Simulation summary

| Formula | Space group | Case | experimental value | Theory | Remark | Result |
|---|---|---|---|---|---|---|
| MgZrBi2 | R-3m | - | - | r²SCAN | doubtful: it includes the strain energy of another functional's geometry | formation energy -0.24 eV/atom |
| AlBN₂ | No. 160 | biaxial ε∥ = -1%, (0001) plane | - | GGA-PBEsol | doubtful | hole mass (harmonic mean over directions) 0.714 m_e |
| InP | - | - | bulk modulus 71 GPa (cubic) | GGA-PBEsol | - | bulk modulus 67 GPa |
| SnGe | No. 186 | - | - | MACE-MPA-0 (machine-learned potential) | - | volume 28.6 Å³/atom |
| Fe₂O₃ | No. 167 | -3% [0001] uniaxial strain, lateral dimensions fixed | unstrained Fe2O3 (α, corundum, R-3c): ordered moment 5 μB (for Fe) | GGA-PBE | - | density of states within about 0.2 eV of the Fermi level 0.767 states/eV per atom; spin polarisation near the Fermi level -99.68 %; largest spin moment on one atom 0.936 μB; uniaxial stress, positive in tension -11.83 GPa |
| InGaSe₂ | No. 160 | - | - | PBE+D3 | - | elastic constant C33 40.59 GPa; elastic constant C44 11.09 GPa; Poisson's ratio (Hill average) 0.252 |
| monoclinic AlNbO4 | C2/m | +1% uniaxial strain along [100], other dimensions held | - | HSE06@PBE | - | calculated smallest direct gap 5.845 eV |
| CdZnS₂ | No. 187 | relaxed from orthorhombic Amm2 | - | GGA-PBE | - | energy relative to the P-6m2 structure 0.00 meV/atom |